DFT results

L10 PtZn by RPBE (remark: not checked against measurements) => (ρ₀λ)_a, constant mean free path 13.2 ×10⁻¹⁶ Ω m², ρ₀λ product along c (constant mean free path approximation) 8.27 ×10⁻¹⁶ Ω m², product of bulk resistivity and electron mean free path, averaged over current directions, with constant mean free path 11.0 ×10⁻¹⁶ Ω m²
B2 IrLu, r2SCAN lattice parameters and atomic positions by GGA-PBEsol => ρ₀ × λ, isotropic constant electron mean free path 18.7 ×10⁻¹⁶ Ω m²
Ag4Lu (space group No. 87), r2SCAN lattice parameters and atomic positions by r²SCAN => (ρ₀λ)_a, constant mean free path 16.5 ×10⁻¹⁶ Ω m², ρ₀λ product along c (constant mean free path approximation) 14.3 ×10⁻¹⁶ Ω m², ρ0λ from the directionally averaged conductivity in the constant-mean-free-path approximation 15.7 ×10⁻¹⁶ Ω m²
Ni3Te2 (space group No. 11), r²SCAN geometry, b < a < c setting by HSE => ρ0λ from the directionally averaged conductivity in the constant-mean-free-path approximation 16.8 ×10⁻¹⁶ Ω m²
IrSiTa (space group No. 62), r²SCAN geometry, b < a < c setting by LAK => (ρ₀λ)_a, constant mean free path 52.7 ×10⁻¹⁶ Ω m², (ρ₀λ)_b, constant mean free path 36.4 ×10⁻¹⁶ Ω m², ρ₀λ product along c (constant mean free path approximation) 60.0 ×10⁻¹⁶ Ω m², ρ0λ from the directionally averaged conductivity in the constant-mean-free-path approximation 47.5 ×10⁻¹⁶ Ω m²
B4Lu (space group No. 127), r2SCAN lattice parameters and atomic positions by r2SCAN + spin-orbit coupling => (ρ₀λ)_a, constant mean free path 40.7 ×10⁻¹⁶ Ω m², ρ₀λ product along c (constant mean free path approximation) 18.2 ×10⁻¹⁶ Ω m², ρ0λ from the directionally averaged conductivity in the constant-mean-free-path approximation 28.8 ×10⁻¹⁶ Ω m²
As2Zr (space group No. 62), r²SCAN geometry, b < a < c setting by r²SCAN => (ρ₀λ)_a, constant mean free path 49.4 ×10⁻¹⁶ Ω m², (ρ₀λ)_b, constant mean free path 71.3 ×10⁻¹⁶ Ω m², ρ₀λ product along c (constant mean free path approximation) 152 ×10⁻¹⁶ Ω m², ρ0λ from the directionally averaged conductivity in the constant-mean-free-path approximation 73.4 ×10⁻¹⁶ Ω m²
Ba3Ge2N2 (space group No. 11), r²SCAN geometry, b < a < c setting by HSE (remark: without dispersion, so weakly bound layers or chains may lie too far apart) => ρ0λ from the directionally averaged conductivity in the constant-mean-free-path approximation 56.9 ×10⁻¹⁶ Ω m²
AgGeLi2 (space group No. 166), r2SCAN lattice parameters and atomic positions by r²SCAN => (ρ₀λ)_a, constant mean free path 17.1 ×10⁻¹⁶ Ω m², ρ₀λ product along c (constant mean free path approximation) 72.1 ×10⁻¹⁶ Ω m², ρ0λ from the directionally averaged conductivity in the constant-mean-free-path approximation 22.9 ×10⁻¹⁶ Ω m²
TiP-type HfP, r2SCAN lattice parameters and atomic positions by GGA-PBEsol => (ρ₀λ)_a, constant mean free path 23.0 ×10⁻¹⁶ Ω m², ρ₀λ product along c (constant mean free path approximation) 38.3 ×10⁻¹⁶ Ω m², ρ0λ from the directionally averaged conductivity in the constant-mean-free-path approximation 26.5 ×10⁻¹⁶ Ω m²
Sn4Zr5 (space group No. 193), r2SCAN lattice parameters and atomic positions by LAK => (ρ₀λ)_a, constant mean free path 32.5 ×10⁻¹⁶ Ω m², ρ₀λ product along c (constant mean free path approximation) 15.2 ×10⁻¹⁶ Ω m², ρ0λ from the directionally averaged conductivity in the constant-mean-free-path approximation 23.6 ×10⁻¹⁶ Ω m²
Ba2Cd3Bi4 (space group Cmce), r2SCAN structure, axes a < c < b by GGA-PBEsol (remark: without dispersion, so weakly bound layers or chains may lie too far apart) => (ρ₀λ)_a, constant mean free path 19.8 ×10⁻¹⁶ Ω m², (ρ₀λ)_b, constant mean free path 100 ×10⁻¹⁶ Ω m², ρ₀λ product along c (constant mean free path approximation) 51.4 ×10⁻¹⁶ Ω m², ρ0λ from the directionally averaged conductivity in the constant-mean-free-path approximation 37.5 ×10⁻¹⁶ Ω m²
C40 VSi2 (space group P6222), r2SCAN structure by LAK => (ρ₀λ)_a, constant mean free path 18.4 ×10⁻¹⁶ Ω m², ρ₀λ product along c (constant mean free path approximation) 17.2 ×10⁻¹⁶ Ω m², ρ0λ from the directionally averaged conductivity in the constant-mean-free-path approximation 18.0 ×10⁻¹⁶ Ω m²
AgMo6Te6 (space group No. 12), r2SCAN-relaxed structure, b < c < a by r²SCAN (remark: without dispersion, so weakly bound layers or chains may lie too far apart) => ρ0λ from the directionally averaged conductivity in the constant-mean-free-path approximation 72.2 ×10⁻¹⁶ Ω m²
antiperovskite InNSc3 (space group No. 221), r2SCAN lattice parameters and atomic positions by r2SCAN + spin-orbit coupling => ρ₀ × λ, isotropic constant electron mean free path 19.9 ×10⁻¹⁶ Ω m²
AuGeLa (space group No. 186), r2SCAN lattice parameters and atomic positions by r²SCAN => (ρ₀λ)_a, constant mean free path 63.1 ×10⁻¹⁶ Ω m², ρ₀λ product along c (constant mean free path approximation) 166 ×10⁻¹⁶ Ω m², ρ0λ from the directionally averaged conductivity in the constant-mean-free-path approximation 79.5 ×10⁻¹⁶ Ω m²
Ag2LaSi2 (space group No. 139), r2SCAN lattice parameters and atomic positions by LAK => (ρ₀λ)_a, constant mean free path 21.9 ×10⁻¹⁶ Ω m², ρ₀λ product along c (constant mean free path approximation) 19.2 ×10⁻¹⁶ Ω m², ρ0λ from the directionally averaged conductivity in the constant-mean-free-path approximation 20.9 ×10⁻¹⁶ Ω m²
Hf5Sn3 (space group P63/mcm), r2SCAN structure by LAK => (ρ₀λ)_a, constant mean free path 36.2 ×10⁻¹⁶ Ω m², ρ₀λ product along c (constant mean free path approximation) 18.1 ×10⁻¹⁶ Ω m², ρ0λ from the directionally averaged conductivity in the constant-mean-free-path approximation 27.2 ×10⁻¹⁶ Ω m²
SV3 (space group No. 121), r2SCAN lattice parameters and atomic positions by LAK => (ρ₀λ)_a, constant mean free path 26.2 ×10⁻¹⁶ Ω m², ρ₀λ product along c (constant mean free path approximation) 15.1 ×10⁻¹⁶ Ω m², ρ0λ from the directionally averaged conductivity in the constant-mean-free-path approximation 21.1 ×10⁻¹⁶ Ω m²
Al5Mo (space group No. 167) by r2SCAN + spin-orbit coupling (remark: not checked against measurements) => (ρ₀λ)_a, constant mean free path 22.4 ×10⁻¹⁶ Ω m², ρ₀λ product along c (constant mean free path approximation) 19.8 ×10⁻¹⁶ Ω m², product of bulk resistivity and electron mean free path, averaged over current directions, with constant mean free path 21.4 ×10⁻¹⁶ Ω m²
CoPtO2 (space group R-3m), r2SCAN structure by GGA-PBEsol => (ρ₀λ)_a, constant mean free path 13.9 ×10⁻¹⁶ Ω m², ρ₀λ product along c (constant mean free path approximation) 3340 ×10⁻¹⁶ Ω m², ρ0λ from the directionally averaged conductivity in the constant-mean-free-path approximation 20.7 ×10⁻¹⁶ Ω m²
Ni2Sc2Sn (space group No. 127), r2SCAN lattice parameters and atomic positions by HSE => (ρ₀λ)_a, constant mean free path 20.5 ×10⁻¹⁶ Ω m², ρ₀λ product along c (constant mean free path approximation) 8.30 ×10⁻¹⁶ Ω m², ρ0λ from the directionally averaged conductivity in the constant-mean-free-path approximation 13.8 ×10⁻¹⁶ Ω m²
D023-Ga3Zr, r2SCAN lattice parameters and atomic positions by LAK => (ρ₀λ)_a, constant mean free path 15.4 ×10⁻¹⁶ Ω m², ρ₀λ product along c (constant mean free path approximation) 32.6 ×10⁻¹⁶ Ω m², ρ0λ from the directionally averaged conductivity in the constant-mean-free-path approximation 18.7 ×10⁻¹⁶ Ω m²
B2 RhZn, r2SCAN lattice parameters and atomic positions by r²SCAN => ρ₀ × λ, isotropic constant electron mean free path 7.35 ×10⁻¹⁶ Ω m²